First-principles data

At the transition-state theory on HSE06-D3(BJ)//r2SCAN+rVV10 level, the reaction O-H* + Mn(MeCp)(CO)3 → O-Mn(CO)3* + MeCpH (first ligand exchange) on OH-terminated α-cristobalite SiO2(101), 4.9 single SiOH/nm² (1.63 nm² slab cell) (remark: r2SCAN+rVV10 missed its lab check on barriers; a higher saddle may lie on the way; the products lie above the transition state) shows a log10 of the rate constant of crossing the barrier in s⁻¹ (from the adsorbed state, 100 °C) of -14.3, a log10 of the rate constant of crossing the barrier in s⁻¹ (from the adsorbed state, 200 °C) of -8.4, a log10 of the rate constant of crossing the barrier in s⁻¹ (from the adsorbed state, 300 °C) of -4.6 and a log10 of the rate constant of crossing the barrier in s⁻¹ (from the adsorbed state, 400 °C) of -1.9.